Computed values

skippenite (Bi2TeSe2) in R-3m / phonons at Γ and the response to a field (r²SCAN+rVV10) / static permittivity, as AMSET was given it 73.2 / polar phonon's effective energy 18 meV